DFT results

1. gaseous ZrCl3(hfac), hfac: hexafluoroacetylacetonato: PBE0-D3(BJ) shortest Zr–Cl bond distance between the central atom and a ligand 2.328 Å, r_max(Zr–Cl), central atom to ligand 2.343 Å, shortest Zr–O bond distance between the central atom and a ligand 2.099 Å, r_max(Zr–O), central atom to ligand 2.186 Å, q(Zr) of the central atom, IAO 1.40 e, QTAIM charge on the central Zr 2.50 e
2. gaseous ZrCl4(NCMe)⁻, doublet, in loosely held pieces, anion of: (acetonitrile)tetrachlorozirconium: ωB97X-D3(BJ) minimum Zr-Cl distance 2.414 Å, R_Zr–N 6.439 Å
3. gaseous ZrCl3(NMe2)⁻, doublet, anion of: trichloro(dimethylamido)zirconium: ωB97X-D3(BJ) center-to-ligand d_min(Zr–Cl) 2.449 Å, largest Zr–Cl separation between centre and ligand 2.462 Å, R_Zr–N 2.038 Å, smallest Cl–Zr–Cl bond angle 102 deg, ∠(Cl–Zr–Cl)_max 131 deg, smallest ∠(Cl–Zr–N) 99 deg
4. gaseous ZrCl3(NHtBu)⁻, doublet, anion of: (tert-butylamido)trichlorozirconium: ωB97X-D3(BJ) center-to-ligand d_min(Zr–Cl) 2.445 Å, largest Zr–Cl separation between centre and ligand 2.467 Å, R_Zr–N 2.060 Å, smallest Cl–Zr–Cl bond angle 102 deg, ∠(Cl–Zr–Cl)_max 130 deg, smallest ∠(Cl–Zr–N) 103 deg
5. gaseous ZrCl4(thf), name: tetrachloro(tetrahydrofuran)zirconium: ωB97X-D3(BJ) center-to-ligand d_min(Zr–Cl) 2.346 Å, largest Zr–Cl separation between centre and ligand 2.360 Å, R_Zr–O 2.301 Å, smallest Cl–Zr–Cl bond angle 97 deg, ∠(Cl–Zr–Cl)_max 119 deg, smallest ∠(Cl–Zr–O) 81 deg
6. gaseous ZrCl4(OMe2): PBE0-D3(BJ) shortest Zr–Cl bond distance between the central atom and a ligand 2.334 Å, r_max(Zr–Cl), central atom to ligand 2.360 Å, r(Zr-O) between the central atom and the ligand 2.377 Å, q(Zr) of the central atom, IAO 1.29 e, QTAIM charge on the central Zr 2.43 e
7. gaseous ZrCl4(thf)⁻, doublet, anion of: tetrachloro(tetrahydrofuran)zirconium: ωB97X-D3(BJ) center-to-ligand d_min(Zr–Cl) 2.453 Å, largest Zr–Cl separation between centre and ligand 2.472 Å, R_Zr–O 2.363 Å, smallest Cl–Zr–Cl bond angle 94 deg, ∠(Cl–Zr–Cl)_max 128 deg, smallest ∠(Cl–Zr–O) 79 deg
8. gaseous ZrCl4(C2H4), name: tetrachloro(ethylene)zirconium: ωB97X-D3(BJ) center-to-ligand d_min(Zr–Cl) 2.314 Å, largest Zr–Cl separation between centre and ligand 2.334 Å, distance between the central Zr atom and a coordinating C atom 3.032 Å, smallest C2H4-Zr-Cl angle 77 degrees, largest C2H4-Zr-Cl angle 176 degrees, smallest Cl–Zr–Cl bond angle 99 deg
9. gaseous ZrCl4(C2H4)⁺, doublet, in loosely held pieces, cation of: tetrachloro(ethylene)zirconium: ωB97X-D3(BJ) (remark: DFT may falsely share the charge between the ion's pieces) minimum Zr-Cl distance 2.278 Å, minimum Zr-C distance 3.932 Å